{"compound": "cubic potassium antimony hexafluoride", "method": "r2SCAN", "E_form [eV per atom]": -2.8}